RuO4 adsorbed on Si(100)-(2×1), with one OH and one H on each dimer, and every OH on the same side of the row, coverage 0.85 per nm², reacted: split into RuO2 (on Si) and 2 × O (on Si), 2 Ru-O bonds opened by RPBE-D3//r²SCAN+rVV10 (remark: not checked against measurements; other products may be lower) → reactive adsorption energy from the gas (negative if exothermic) -5.78 eV
a-InGaZnO (In:Ga:Zn = 4:1:1), Zn atom (neighbours O at 1.93, 1.95, 2.18 and 2.19 Å; H at 1.90 Å; nearest metal In at 2.76 Å; 1.9 Å from the defect) at an O vacancy holding two H (charge +2; as one H on metal and a hydroxyl; the missing O was bonded to 3 In and 1 Zn; nearest metals Zn at 1.9 Å, In at 2.1 Å, In at 2.2 Å, In at 2.4 Å and In at 3.6 Å) by HSE06 on r²SCAN geometries (remark: such values missed their lab check; a learned potential made the glass) → ⁶⁷Zn quadrupole coupling constant (C_Q) 29.6 MHz, quadrupole asymmetry parameter η 0.71
cleavage of the Nb–O bond by HF in water for the NbO(OH)2-ONbO(OH)2 cluster model of Nb2O5, 3 extra explicit H2O, [etchant] = 1 M, incoming ligand coordinates to the metal first by ωB97M-V/SMD//B3LYP-D4 (remark: this method missed its lab check; no saddle was found, so a constrained structure stands in for it; includes the metal's uptake of water; the metal may hold too few waters; forms with a further bridge, which can be much lower, were left out) → TS2 electronic energy (Nb-O bond breaks, vs. free reactants) -84.5 kJ/mol
(-111)-oriented monoclinic ZrO2 after surface hydroxylation (4.5 × 10¹⁴ OH/cm² in bridging sites), surface Zr atom (bonded to 6 O, and to O of the adsorbate; 1.5 Å below the adsorbate-free surface's top heavy atom) beside intact adsorbed acetic acid, at a coverage of 0.75/nm² by r²SCAN ΔSCF on r²SCAN+rVV10 geometries (remark: its lab check passed, but had no case like this; at best metastable, as a reacted form is lower; a bond of the surface opens; less sure for a transition metal in a compound) → XPS chemical shift of Zr 3d5/2 from the substrate component 0.10 eV, Zr 3d5/2 CLS in the initial-state approximation, relative to the substrate peak 0.00 eV, final-state contribution to the Zr 3d5/2 core-level shift relative to the substrate peak 0.10 eV
Rh3Te8 (R-3), r2SCAN lattice parameters and atomic positions by HSE06 + Boltzmann transport with a constant relaxation time (remark: the same calculation in r2SCAN missed its lab check on Hall coefficients for a constant mean free path; without dispersion, so weakly bound layers or chains may lie too far apart; so anisotropic that a polycrystal's value can lie far from the mean) → 295 K ordinary Hall coeff. (low field, B along a, − for electrons, + for holes) -9.22 ×10⁻¹⁰ m³/C, normal Hall coefficient at 295 K in a weak magnetic field parallel to c (negative for n-type conduction) -14.2 ×10⁻¹⁰ m³/C, orientationally averaged weak-field ordinary Hall coefficient at 295 K -10.9 ×10⁻¹⁰ m³/C
aqueous [GeCl(OH)4]⁻, trigonal bipyramidal, singlet by ωB97M-V/SMD//B3LYP-D4 with no outer waters → IAO-derived charge on the germanium atom 1.66 e, Cl ligand charge (IAO) -0.68 e, mean IAO fragment charge per hydroxido ligand -0.49 e, q_IAO(most positive H) 0.404 e
Pb2ZrTiO6 (PZT 50/50) (R3m), W_Pb, substitutional site 3a, coordination number 9 with O ligands, mean bond length at the site 2.77 Å by r²SCAN with HSE06 band edges (remark: spin-orbit coupling matters here, and is left out; less sure for a partly filled d or f shell; a charge may not be stable; the host's gap is unsure) → (+3/+4) transition level above the valence band 2.36 eV, (+3/+4) transition level below the conduction band 1.52 eV, (+2/+3) triple donor level above the valence band 2.53 eV, (+2/+3) triple donor level below the conduction band 1.35 eV
(22-43)[1-100] symmetric tilt grain boundary of hcp Re by r2SCAN meta-GGA → closest Re-Re approach 2.46 Å
polar orthorhombic (Pca21) HfO2 with V on 3.12% of the cation sites and N on 1.56% of the anion sites, stress-free, one quasi-random Hf31VO63N cell by DFT (PBEsol) → average clamped static dielectric constant 24.0, κ along the long axis a (static, fixed strain) 21.1, static relative permittivity ε_r along the b axis at constant strain 26.1, static relative permittivity ε_r along the polar c-axis at constant strain 24.7
reaction Ru(Cp)* + O* → Ru(cyclo[CCHCHCHCH])* + OH* on Ru(10-11) by RPBE//rev-vdW-DF2 (remark: this method puts whole depositions too far uphill) → reaction energy with each species adsorbed separately 1.13 eV
monoclinic hafnia (P2_1/c), N_O–Al_Hf, charge +1, spin 1/2, on the O site with 3 Hf at a mean 2.08 Å, about C1 symmetry, nucleus: O with 3 Hf at 2.05 to 2.13 Å, 2.64 Å from the atom with the most spin by DD-PBE0 on HSE06 geometries (remark: this charge is never the stable one) → isotropic part of the ¹⁷O hyperfine tensor -13.1 MHz, anisotropic ¹⁷O hyperfine coupling constant b (A∥ = a + 2b) -3.13 MHz, ∫(ρ↑ − ρ↓) dV over the atom's Voronoi cell 0.020 electrons
the gas-phase dissociation SeCl(NEtMe)⁺ → SeCl⁺ + NEtMe by ωB97M-V//ωB97X-D3(BJ) (remark: not checked against measurements; the ion is at best metastable) → ΔE_diss(0 K) 3.56 eV
gaseous ReI5, name: rhenium pentaiodide by ωB97M-V without VV10//ωB97X-D3(BJ) → net dipole moment 0.01 D
the reaction NHN* → N2* + H* on W(110) by harmonic transition-state theory on r²SCAN+rVV10//rev-vdW-DF2 (remark: the same calculation in rev-vdW-DF2 missed its lab check on barriers) → log10 k_f(200 °C) in s⁻¹ 1.9, log10 k_f(300 °C) in s⁻¹ 3.9, log10 k_f(400 °C) in s⁻¹ 5.4, log₁₀(k_−1/s⁻¹), reverse step, per site with θ = 1 for each reacting adsorbate, T = 300 °C -2.4
clean Si0.75Ge0.25(001)-2×1, gain peak (mostly the symmetric Si-H stretch of SiH2 bonded to Si) in the infrared difference spectrum (after less before, reacting groups only, field normal to the surface, 20 cm-1 line width) of the step Si2H6(g) → Si2H5* + H* (at the two atoms of one dimer (bare Si and bare Si)), cell covering 2.4 square nanometres by r²SCAN+rVV10 (remark: not checked against measurements; this method's intensities are noisy on Si and Ge, and weak ones by twofold or more; the product may have lower forms) → ΔI_IR gained per cell (equal-height single line) 7.1 km/mol
MoH(CO)⁺ → MoH⁺ + CO (gas phase) by ωB97M-V//ωB97X-D3(BJ) (remark: not checked against measurements) → ΔE_diss(0 K) 1.34 eV
a free-standing (101) film of 6 cation layers cut from polar orthorhombic (Pca21) Hf0.5Zr0.5O2, polar axis c, Hf and Zr in alternate planes, 1×2 cell, with 1 × (O²⁻ added on the positive face and O²⁻ taken off on the negative face) per 74 Å² cell by r²SCAN+rVV10 (remark: not checked against measurements) → avg. O bond length (O CN = 2, negative polar face) 2.02 Å, mean QTAIM charge of O coordinated by 2 cations at the negative-polarization surface -1.27 e, avg. O bond length (O CN = 3, negative polar face) 2.13 Å, mean QTAIM charge of O coordinated by 3 cations at the negative-polarization surface -1.31 e
CO/Ir(111) by rev-vdW-DF2 (remark: this method missed its lab check) → E_ads (negative if bound) -2.18 eV, E_f [CH4(g)/H2O(g)/H2(g) reference] 0.57 eV
the gas-phase reaction SeMe(SMe) → SeMe + SMe by a collision-limit estimate on ωB97M(2)//PBE0-D3(BJ) (remark: not checked against measurements) → log10 of the upper limit to the high-pressure-limit rate constant (s⁻¹) at 200 °C -8.5, log10 of the upper limit to the high-pressure-limit rate constant (s⁻¹) at 300 °C -4.0, log10 of the upper limit to the high-pressure-limit rate constant (s⁻¹) at 400 °C -0.8
beta-gallium(III) oxide, N_i, charge +1, spin 1, about Cs symmetry, nucleus: Ga with 5 O at 1.91 to 2.09 Å and 1 N at 2.04 Å, 2.04 Å from the atom with the most spin, mean of 2 alike by HSE06 hybrid DFT → ∫(ρ↑ − ρ↓) dV over the atom's Voronoi cell 0.037 electrons, N_s↑ − N_s↓ in the atom's PAW sphere 0.009 electrons, p-orbital spin population in the atom's PAW sphere 0.018 electrons, d contribution to the site's PAW-sphere spin magnetisation 0.017 electrons
NH3-aided reaction of Si(OH)3-NHSiH3 (SiN cluster model) with liquid water to break the Si-N bond, associative attack at 1 molar etchant, with 3 more water molecules included explicitly by r²SCAN-D4/SMD//B3LYP-D4 (remark: this method missed its lab check) → ΔG_RC relative to isolated reactants (T = 25 °C) 12.8 kJ/mol, Gibbs free energy of the first transition state (Si-O bond formation) relative to the separated reactants at 25 °C 55.6 kJ/mol, ΔG of the first intermediate (adduct) vs. separated reactants at 25 °C 48.1 kJ/mol, Gibbs energy ΔG of the 2nd intermediate (addition complex) relative to the infinitely separated reactants at 25 °C 35.3 kJ/mol, Gibbs free energy change at 25 °C from the isolated reactants to the third transition state (transfer of hydrogen) 45.4 kJ/mol, free energy of adduct intermediate IM3 with respect to the isolated reactants at 25 °C 26.6 kJ/mol
isolated Li⁰–Ar⁰ atom pair, lowest potential curve found, separated-atom asymptote set to zero by scalar-relativistic r²SCAN (remark: not checked against measurements) → interatomic potential at 3.25 Å 0.042 eV
(0001) face of beta-Si3N4 carrying 6.0 NH2 sites and 6.0 NH sites per nm², band of the symmetric C-H stretch of CH3 bonded to Si (2 modes per cell) at the reacting site after the step N-H* + SiMe3(NMe2) → N-SiMe2(NMe2)* + CH4, cell covering 1.5 square nanometres by rev-vdW-DF2 (remark: such values missed their lab check in r2SCAN+rVV10; the product may have lower forms) → intensity-weighted band centre (harmonic) 2925 1/cm
Rh (rhodium metal) (Fm-3m), O_i migration, O2 atmosphere at 1 bar, treated as a dilute solid solution with no compound precipitation by r²SCAN+rVV10 + harmonic transition-state theory on rescaled r²SCAN geometries and vibrations (remark: the same calculation in r2SCAN missed its lab check on diffusivities) → log10 permeability in atoms/(m·s) at 100 °C -17.5, log10 permeability in atoms/(m·s) at 400 °C -1.7, log10 permeability in atoms/(m·s) at 800 °C 5.7
AlFI3(ads) → AlI3(ads) + F(ads) on IrAl(110) with mixed Al/Ir termination by harmonic transition-state theory on optB88-vdW//rev-vdW-DF2 (remark: the same calculation in rev-vdW-DF2 missed its lab check on barriers; a bond is so stretched that an adsorbate may be little more than its pieces; the barrier may be far too high, as the path may not begin at the reactant's lowest pose; only an estimate, as no saddle converged) → log10 k_f(200 °C) in s⁻¹ -5.2, log10 k_f(300 °C) in s⁻¹ -2.1, log10 k_f(400 °C) in s⁻¹ 0.1
polar Pca2₁ HfO2 with cation-site fractions of 6.25% La and 6.25% Ta, film orientation (001), biaxial strain 0%, alloy model: one Hf28La2Ta2O64 SQS, domain state: single, tensor axes: 1 = long axis, 3 = P direction from the fluorite reference by r2SCAN meta-GGA (remark: not checked against measurements) → C44 91 GPa, C55 82 GPa, C66 123 GPa
a free-standing (100) film of 6 cation layers cut from α-PbO2-type (Pbcn) SnO2, indexed on a 4.7 × 5.7 × 5.2 Å cell, bare by r²SCAN+rVV10 (remark: not checked against measurements) → mean QTAIM charge of the cations in cation plane 1 from the surface (top and bottom averaged) 2.44 e, mean QTAIM charge of the cations in cation plane 2 from the surface (top and bottom averaged) 2.59 e, mean QTAIM charge of the cations in cation plane 3 from the surface (top and bottom averaged) 2.60 e
Cu2O(100) with 5.6 bridging OH per nm² (a model of copper's native oxide), reaction O-H* + AlMe2(OiPr) → O-AlMe2* + iPrOH (AlMe2(OiPr) = isopropoxodimethylaluminium), 1.43 nm² cell, gas at 10 Pa by transition-state theory on HSE06-D3(BJ)//r²SCAN+rVV10 (remark: r2SCAN+rVV10 missed its lab check on sticking probabilities) → log k_b (base 10, backward reaction, s⁻¹) at 250 °C 6.8, log10 of the reaction probability per impingement at T = 250 °C 0.0
amorphous Al2O3 with 7.2 OH per 100 Å² of surface, bis(ethylbenzene)molybdenum adsorbed on a full inhibitor layer of ethanol (bound by EtOH + OH* → C2H5O* + H2O; 5.4 per nm²), cell footprint 1.11 nm² by rev-vdW-DF2//r²SCAN+rVV10 (remark: not checked against measurements; crowded by its periodic images; one patch of a glass that a learned potential made; the slab has a lower form) → molecular adsorption energy (negative if bound) -0.66 eV
LuAu2 (I4/mmm), r2SCAN structure by DFT (PBEsol) → average Fermi velocity 8.33 ×10⁵ m/s
coincidence interface of Rh(111) with Ti(0001), 16:13 lattice match, 13.9° rotation, strains of 1.6% and 1.6% in Ti by r²SCAN+rVV10 (remark: the same calculation in r2SCAN missed its lab check; an idealized interface) → W_adh 6.04 J/m2
amorphous SiO2 with 4.1 OH per 100 Å² of surface, pentakis(dimethylamido)tantalum adsorbed on a full inhibitor layer of acetic acid (bound by AcOH + OH* → C2H3O2* + H2O; 3.4 per nm²), cell footprint 1.45 nm² by ωB97M-V//r²SCAN+rVV10 (remark: not checked against measurements; one patch of a glass that a learned potential made; the slab has a lower form) → molecular adsorption energy (negative if bound) -0.90 eV